TaNbCo4 (space group P-3m1, trigonal), P-3m1 order with 62% unlike pairs; DFT-r2SCAN; volume per atom 13.0 Å³ per atom
IrRu (space group P-3m1, trigonal); DFT-PBEsol; volume per atom 13.7 Å³ per atom
TaMo3Se6Te2 (space group Cm); rev-vdW-DF2; volume per atom 22.1 Å³ per atom
Pb3HgS4 (space group Pmm2, orthorhombic); PET-OMat-S (machine-learned potential); volume per atom 26.5 Å³ per atom
Hf3Si3N8 (space group C2, monoclinic), -0.5% biaxial strain in the (001) plane; DFT-r2SCAN; volume per atom 11.5 Å³ per atom
B2 PdAl (space group Pm-3m, cubic), -0.8% biaxial strain in the (001) plane; PET-OMAD-S (machine-learned potential); volume per atom 14.0 Å³ per atom
As3N5 (space group C2/c, monoclinic), at 20 GPa; DFT-HSE06; volume per atom 11.3 Å³ per atom
Mg2SnSiN4 (space group I-42m), at 3 GPa; DFT-PBEsol; volume per atom 11.9 Å³ per atom
MgHg4S2Se3 (space group R3m); SevenNet-0 (machine-learned potential); volume per atom 28.4 Å³ per atom
Fe5Co2Ni (space group R3m, rhombohedral), +3.6% biaxial strain in the (0001) plane; MEAM (force field); volume per atom 12.1 Å³ per atom
TaW3S5Te3 (space group P3m1, trigonal); r2SCAN+D3(BJ); volume per atom 20.9 Å³ per atom
TaVGe (space group I4/mmm); DFT-r2SCAN; volume per atom 15.2 Å³ per atom
NaMg2InSe4 (space group C2); DFT-r2SCAN; volume per atom 28.1 Å³ per atom
Na2Ta2Se3S (space group P3m1, trigonal); DFT-PBEsol; volume per atom 19.2 Å³ per atom
Sn2Cd3S3Se2 (space group R3m, rhombohedral); DFT-HSE06; volume per atom 30.0 Å³ per atom
Be2F3I (space group Cm, monoclinic); r2SCAN+D3(BJ); volume per atom 18.7 Å³ per atom